{"compound": "FeCo2Zn", "space_group": "P4/mmm", "system": "(110) surface, 6.1 Å film", "method": "DFT-PBE", "workfunction [eV]": 4.8}
{"compound": "NiCu intermetallic", "space_group": "P-6m2, hexagonal", "system": "(11-20)-oriented surface, d_slab = 4.9 Å", "method": "DFT-PBEsol", "workfunction [eV]": 4.6}
{"compound": "YSc2N3 (yttrium scandium nitride)", "space_group": "P-3m1, trigonal", "system": "(10-10)-oriented surface, d_slab = 8.5 Å", "method": "DFT (LDA)", "workfunction [eV]": 3.9}
{"compound": "SrGaAl intermetallic", "space_group": "P-6m2, hexagonal", "system": "(11-20)-oriented surface, d_slab = 10.9 Å", "method": "DFT (LDA)", "workfunction [eV]": 3.4}